Computed values

Task: estimate the PBEsol on rescaled r2SCAN geometries result for the V_N–Br complex in TaN (P-6m2) (remark: not checked against measurements; the small cell strains the interstitial, raising its energy).
Answer: log10 of the vacancy-to-host-atom ratio at which half of the bromine is trapped at 100 °C -114.3, log10 of the vacancy-to-host-atom ratio at which half of the bromine is trapped at 400 °C -63.2 and log10 of the vacancy-to-host-atom ratio at which half of the bromine is trapped at 800 °C -39.4